Computed values

r2SCAN+rVV10 gives the etch step (*O)2Si(OH)2 + HF(g) → (*O)SiF(OH)2 + *OH (HF breaking the Si-O back bond, with a neighbouring group of the surface as the proton's relay) on amorphous SiO2 with 4.1 OH per nm² (at a site where one Si atom starts bonded to O at 1.60, O at 1.63, O at 1.64, O at 1.64 Å, 1.45 nm² cell) (remark: one patch of a glass that a learned potential made; one site of one small amorphous model; the surface is metastable, as it has a lower form) a Bader charge of the reacting Si atom at the transition state of 3.35 e and a Bader charge of the reacting F atom at the transition state of -0.86 e.